{"formula": "magnesium lead tin selenide (MgPb3Sn2Se6)", "sg": "P3m1", "case": "neutral Pb_{Se} (site 6 of 6), 36-atom cell", "xc": "PBEsol", "remark": "doubtful", "total spin moment per cell [μ_B]": 0.158, "max. atomic spin moment ms [μ_B]": 0.029}
{"formula": "Mg3Cd4ZnO8", "sg": "Pmm2", "case": "neutral Cd vacancy (site 2 of 3), 32-atom cell", "xc": "AM05", "remark": "doubtful: the moment doesn't fit the electron count, so bands are partly filled on this k-mesh", "total spin moment per cell [μ_B]": 1.75, "max. atomic spin moment ms [μ_B]": 0.244}